First-principles data

formula, symmetry, theory, relative energy E_rel (reference: P63/mmc structure) [meV atom⁻¹]
LiS, F-43m, PET-OMat-S (machine-learned potential), 593.4